We ran r2SCAN+rVV10 on UO2(SO4) (uranyl sulphate) (P21/c) and found that its heat of formation is -2.38 eV per atom. Experiment gives it a formation enthalpy of -1845.6 kJ/mol (β, 298.15 K, solution calorimetry). We ran r2SCAN on Lu2ZnSe4 (Fd-3m) and found that its mass per unit volume is 6.76 g/cm^3, its energy relative to competing phases is 30 meV atom⁻¹ and its atomization energy per atom is 4.60 eV per atom. We ran r2SCAN on BaSrGeO4 (Pnma) and found that its mass per unit volume is 5.11 g/cm^3 and its atomization energy per atom is 5.44 eV per atom. We ran r2SCAN on IrSnGe3 (P3121) and found that its heat of formation is -0.07 eV per atom. We ran HSE06 on Cs2CaZrO4 (P2/c) and found that its calculated minimum direct band gap is 4.00 eV. We ran r2SCAN on Ni6RuPt5 (Pmmm) and found that its max. atomic moment is 1.62 μ_B, its spontaneous magnetization is 0.64 T, its magnitude of the spin polarisation P at the Fermi energy is 45 % and its ferromagnetic stabilization energy relative to the lowest competing magnetic order is 30 meV per magnetic atom. We ran r2SCAN+rVV10 on SnGe5 (P-1) and found that its net magnetic moment μ is 0.00 μB per atom. We ran r2SCAN on NdZnAsO (P4/nmm) and found that its mass per unit volume is 6.77 g/cm^3 and its energy relative to competing phases is -92 meV atom⁻¹.